{"compound": "triclinic TlInAl2Br8", "space_group": "P-1", "method": "rev-vdW-DF2", "mean interatomic distance between indium and its 6 nearest neighbouring atoms [Å]": 3.322}
{"compound": "orthorhombic Sc2InN3", "space_group": "Immm", "method": "r²SCAN", "mean interatomic distance between indium and its 6 nearest neighbouring atoms [Å]": 2.319}
{"compound": "monoclinic AlInGa2Zn2O8", "space_group": "C2/m", "method": "PBEsol", "mean interatomic distance between indium and its 6 nearest neighbouring atoms [Å]": 2.134, "mean interatomic distance between aluminum and its 6 nearest neighbouring atoms [Å]": 1.948}
{"compound": "monoclinic ScIn2AlN4", "space_group": "P2/m", "method": "PBEsol", "mean interatomic distance between indium and its 6 nearest neighbouring atoms [Å]": 2.306}